[r²SCAN] am-InGaZnO4, O atom (neighbours Zn at 1.93 Å (which has 4 O), Zn at 2.04 Å (4 O), Zn at 2.09 Å (5 O), In at 2.13 Å (5 O); 2.58 Å from the defect) at an O vacancy holding one H (charge +1; as H on metal; the missing O was bonded to 2 In, 1 Ga and 1 Zn; nearest metals Ga at 2.0 Å, In at 2.3 Å, Zn at 2.3 Å, In at 2.4 Å and Zn at 3.3 Å) (remark: not checked against measurements; a learned potential made the glass; without the cell's charged background, about 0.2 eV higher per unit of positive charge; with the core hole its sign may differ): O 1s BE shift (initial state only) vs. mean O BE of the defect-free film = 0.41 eV, defect-induced initial-state shift in the O 1s binding energy of the same atom = 0.48 eV